Simulation summary

Q: What does DFT-PBE give for PbWO5 [#7]?
A: The average distance from the Pb site to its 5 nearest neighbors is 2.200 Å.